DFT results

Sr2Ru3O10 (P-1), (001) surface, ending in half a plane of O over half a plane of Ru, half a plane of O and Sr, from the bulk band edges by r2SCAN → E$_{vac}$ − E$_{CBM}$ 4.99 eV
zincblende Ge$_{0.5}$Si$_{0.5}$, Sn substitutional on Ge, in the growth that favours it most by r²SCAN with HSE06 band edges → defect formation energy E^f for a mid-gap Fermi level 0.59 eV
WTa$_{2}$ (I4/mmm, No. 139), (001)-oriented surface, outermost layer Ta, subsurface W by r2SCAN → Δz of surface Ta (positive away from the slab center) -0.12 Å
C$_{11}$H$_{16}$NO$_{5}$P (P2$_{1}$, No. 4), (001)-oriented surface, outermost layer H, subsurface H and 2 C by r²SCAN+rVV10 → direction-averaged surface stress (tensile positive) 0.0 N/m
barium tetragermanate-type BaSi$_{4}$O$_{9}$ (P321, No. 150), K substitutional on Ba, in the growth that favours it most by r²SCAN with HSE06 band edges (remark: further charges may be stable) → defect formation energy E^f for a mid-gap Fermi level -0.30 eV
Al$_{2}$Ba$_{3}$As$_{4}$ (Pnma, No. 62), (011)-oriented surface, outermost layer Ba, subsurface As by r²SCAN+rVV10 → surface energy per unit area 0.78 J m-2
Nb$_{2}$SrBa$_{3}$O$_{9}$ (P$\bar{3}$m1, No. 164), (0001)-oriented surface, outermost layer half a plane of Sr, subsurface BaO$_{3}$ by r2SCAN → Δz of surface Sr (positive away from the slab center) -0.15 Å
MgO (Fm-3m), P migration by the interstitial mechanism, rock-salt, charge +3 by r2SCAN → 3D migration energy barrier E$_{m}$ 1.87 eV
Na2CuAs (Cmcm), (100) surface, ending in Na over CuAs, from the bulk band edges by r2SCAN → ionization potential 2.39 eV
MgCdTeSe (R3m), N on Se's site, in the growth that favours it most by r²SCAN+rVV10 with HSE06 band edges → defect formation energy E^f for a mid-gap Fermi level 1.57 eV
CrPt$_{2}$Se$_{6}$ (C2/m, No. 12) by r²SCAN+rVV10 → net magnetization 0.29 μB/atom
Y$_{2}$Te$_{3}$ (R$\bar{3}$m, No. 166), Mg substitutional on Y by DD-RSH-CAM → trap level E$_{t}$ − E$_{v}$ (−/0) 0.05 eV, trap depth E$_{c}$ − E$_{t}$ (−/0) 1.62 eV
In$_{2}$AgSbTe$_{2}$ (I$\bar{4}$m2, No. 119), (112)-oriented surface, outermost layer InTe, subsurface AgSb, from the bulk band edges by HSE06 → E$_{vac}$ − E$_{CBM}$ 4.59 eV
BN (F-43m), C on N's site by HSE06 (remark: shallow levels aren't counted) → maximum stable charge 1 e, most negative stable charge state -1 e
spinel Rh$_{2}$ZnO$_{4}$, O self-interstitial by r²SCAN with HSE06 band edges (remark: further charges may be stable) → trap level E$_{t}$ − E$_{v}$ (2−/0) 2.36 eV, trap depth E$_{c}$ − E$_{t}$ (2−/0) 0.54 eV
Al$_{2}$Cu$_{2}$TeSe$_{3}$ (C2, No. 5), Si substitutional on Al by HSE06 → trap level E$_{t}$ − E$_{v}$ (0/+) 1.58 eV, trap depth E$_{c}$ − E$_{t}$ (0/+) 0.51 eV, trap level E$_{t}$ − E$_{v}$ (−/0) 1.62 eV, trap depth E$_{c}$ − E$_{t}$ (−/0) 0.47 eV